Computed values

compound  symmetry  system  functional  result
Ca2SeH2  I4/mmm  -  HSE06  calculated smallest direct gap 3.264 eV
RbCsMgBrCl3  I4mm  +1% biaxial strain in the (001) plane  PBEsol  calculated band gap 4.50 eV